{"formula": "rhombohedral rubidium lutetium selenide RbLuSe₂", "sg": "R-3m", "case": "+1.5% uniaxial deformation along [0001]", "xc": "PBEsol", "theoretical E_g^dir [eV]": 2.241}
{"formula": "monoclinic beryllium cadmium zinc telluride BeCd₄Zn₃Te₈", "sg": "Pm", "xc": "PET-MAD-S 1.6 (machine-learned potential)", "B_0 [GPa]": 43}
{"formula": "NaGdTe2", "sg": "Fd-3m", "xc": "PBE+U", "largest atomic spin magnetic moment [Bohr magnetons]": 6.880}
{"formula": "orthorhombic platinum nickel silicide PtNiSi₂", "sg": "Pmc2₁", "case": "sheared by +4.5% between the [100] and [010] axes", "xc": "PBEsol", "DOS near E_F (about ±0.2 eV) [states/eV per atom]": 0.246, "E_strain [meV/atom]": 9.104, "τ [GPa]": 4.833}
{"formula": "HfSnS4", "sg": "Cmmm", "xc": "PBE", "theoretical E_gap [eV]": 0.00}
{"formula": "orthorhombic gold lead silicide AuPb₂Si₂", "sg": "Aea2", "xc": "PBE", "crystal density [g cm⁻³]": 9.370, "average nearest-neighbour interatomic distance [angstrom]": 2.675, "lattice parameter a [angstrom]": 6.431, "b-axis lattice constant [angstrom]": 6.274, "lattice constant c [angstrom]": 11.73, "mean distance d_avg of the 4 nearest atoms from the Si site [angstrom]": 2.605}
{"formula": "monoclinic Hf₂S₂Se₄Zr", "sg": "Cm", "xc": "SCAN", "theoretical E_gap [eV]": 0.86}
{"formula": "TiSeTe", "case": "sheet, on the lattice of HfSeTe", "xc": "r2SCAN+D3(BJ)-ATM", "conduction band minimum below the vacuum level [eV]": 5.01}
{"formula": "trigonal sodium indium bromide NaInBr₄", "sg": "P3m1", "xc": "r2SCAN+D4", "formation energy [eV atom⁻¹]": -1.09}
{"formula": "monoclinic indium gallium aluminum phosphide In₃Ga₂Al₃P₈", "sg": "Cm", "case": "under biaxial strain of +0.75% in the (001) plane", "xc": "r2SCAN", "hole effective mass (harmonic mean over directions) [m_e]": 0.296, "E_strain [meV/atom]": 1.238, "average in-plane stress (σ_xx + σ_yy)/2 (tensile > 0) [GPa]": 1.229}
{"formula": "hexagonal diamond Sn", "sg": "P6₃/mmc", "xc": "LDA", "frequency of the lowest Γ-point optical mode (negative values denote imaginary frequencies) [cm^-1]": 29.09}
{"formula": "Y3Al5N8", "sg": "Cm", "xc": "PBEsol", "hole effective mass (harmonic mean over directions) [m_e]": 1.937}